{"compound": "W (110), bare", "system": "tris(dimethylamino)silane adsorbed on a full inhibitor layer of aniline (bound by aniline → C6H6N* + ½ H2; 2.0 per nm²), 1.48 nm² of surface per supercell", "method": "transition-state theory on optB88-vdW//r²SCAN+rVV10", "remark": "not checked against measurements; its electronic state is in doubt; with estimated vibrations", "activation energy for molecular desorption from the Arrhenius equation at 250 °C [eV]": 0.97, "log10 of the rate constant for non-dissociative desorption in s⁻¹ at 150 °C": 6.8, "log10 of the rate constant for non-dissociative desorption in s⁻¹ at 250 °C": 9.0, "log10 of the rate constant for non-dissociative desorption in s⁻¹ at 350 °C": 10.5}
{"compound": "a-SiO2 with a surface OH coverage of 4.1 per nm²", "system": "bis(ethylcyclopentadienyl)ruthenium adsorbed on a full inhibitor layer of pivalic acid (bound by tBuCOOH + OH* → C5H9O2* + H2O; 2.8 per nm²), less one molecule per cell,, 1.45 nm² of surface per supercell", "method": "transition-state theory on rev-vdW-DF2//r²SCAN+rVV10", "remark": "not checked against measurements; one patch of a glass that a learned potential made; the slab has a lower form; with estimated vibrations", "activation energy for molecular desorption from the Arrhenius equation at 250 °C [eV]": 0.78, "log10 of the rate constant for non-dissociative desorption in s⁻¹ at 150 °C": 8.9, "log10 of the rate constant for non-dissociative desorption in s⁻¹ at 250 °C": 10.7, "log10 of the rate constant for non-dissociative desorption in s⁻¹ at 350 °C": 11.9}
{"compound": "bare Ru(0001)", "system": "tetraisopropoxohafnium adsorbed on a full inhibitor layer of butanethiol (bound by BuSH → C4H9S* + ½ H2; 5.7 per nm²), 1.57 nm² cell", "method": "transition-state theory on r²SCAN+rVV10", "remark": "not checked against measurements; with estimated vibrations", "activation energy for molecular desorption from the Arrhenius equation at 250 °C [eV]": 0.74, "log10 of the prefactor of molecular desorption in s⁻¹ at 250 °C": 19.9, "log10 of the rate constant for non-dissociative desorption in s⁻¹ at 150 °C": 11.1, "log10 of the rate constant for non-dissociative desorption in s⁻¹ at 250 °C": 12.8}
{"compound": "amorphous Si3N4 film surface with NH2 and NH site densities of 4.3 and 4.3 nm⁻², respectively", "system": "RuO4 adsorbed on a full inhibitor layer of CF3COOH (bound by CF3COOH + NH2* → C2O2F3* + NH3; 3.4 per nm²), 1.16 nm² of surface per supercell", "method": "transition-state theory on optB88-vdW//r²SCAN+rVV10", "remark": "not checked against measurements; one patch of a glass that a learned potential made; the slab has a lower form; with estimated vibrations", "activation energy for molecular desorption from the Arrhenius equation at 250 °C [eV]": 0.52, "log10 of the rate constant for non-dissociative desorption in s⁻¹ at 150 °C": 9.2, "log10 of the rate constant for non-dissociative desorption in s⁻¹ at 250 °C": 10.4, "log10 of the rate constant for non-dissociative desorption in s⁻¹ at 350 °C": 11.2}
{"compound": "a-Al2O3 with a surface OH coverage of 7.2 per nm²", "system": "pentakis(dimethylamido)tantalum adsorbed, 1.11 nm² of surface per supercell", "method": "transition-state theory on optB88-vdW//r²SCAN+rVV10", "remark": "not checked against measurements; crowded by its periodic images; includes a rearrangement of the surface; one patch of a glass that a learned potential made; the slab has a lower form", "activation energy for molecular desorption from the Arrhenius equation at 250 °C [eV]": 1.65, "log10 of the rate constant for non-dissociative desorption in s⁻¹ at 150 °C": 2.5, "log10 of the rate constant for non-dissociative desorption in s⁻¹ at 250 °C": 6.3, "log10 of the rate constant for non-dissociative desorption in s⁻¹ at 350 °C": 8.8, "log10 of the rate constant for non-dissociative desorption in s⁻¹ at 450 °C": 10.6}
{"compound": "a-HfO2 with a surface OH coverage of 6.7 per nm²", "system": "HfI4 adsorbed on a full inhibitor layer of butylphosphonic acid (bound by BuPO3H2 + OH* → PC4H10O3* + H2O; 3.3 per nm²), 1.19 nm² of surface per supercell", "method": "transition-state theory on HSE06-D3(BJ)//r²SCAN+rVV10", "remark": "not checked against measurements; one patch of a glass that a learned potential made; with estimated vibrations", "activation energy for molecular desorption from the Arrhenius equation at 250 °C [eV]": 0.73, "log10 of the rate constant for non-dissociative desorption in s⁻¹ at 150 °C": 9.0, "log10 of the rate constant for non-dissociative desorption in s⁻¹ at 250 °C": 10.7, "log10 of the rate constant for non-dissociative desorption in s⁻¹ at 350 °C": 11.8}